Task: estimate the r²SCAN+rVV10//rev-vdW-DF2 result for cyclo[CH(O)CH2CH2CHCHCH2CH2CH]* → cyclo[CCH2CH2CH(O)CHCH2CH2CH]* + H* on Ru(0001) (remark: the same calculation in rev-vdW-DF2 missed its lab check).
Answer: activation energy from the adsorbed reactant 0.14 eV